{"compound": "BiAg3S3", "space_group": "R3c", "method": "HSE06", "total magnetic moment per atom [μB per atom]": 0.00}